Simulation summary

Calculations on C26H30Co2N16O6 (space group P-1) with r2SCAN+rVV10 yield a bulk modulus divided by modulus of rigidity of 2.62, a longitudinal acoustic velocity of 4.03 km s⁻¹, a shear wave velocity of 2.03 km s⁻¹, a mean sound velocity v_m of 2.27 km s⁻¹, a Θ_D of 319 K and a κ_min of 1.0 W m⁻¹ K⁻¹.

With r2SCAN+rVV10 shifted to the HSE06 gap, we obtain for triclinic C18H12FNO3 (space group P-1) an index of refraction at 589 nm approximately perpendicular to the bc-plane of 1.78, a n (λ = 589 nm, E at 31° to c) of 1.92 and a 589 nm refractive index along an indicatrix axis inclined at 33° to b of 2.24.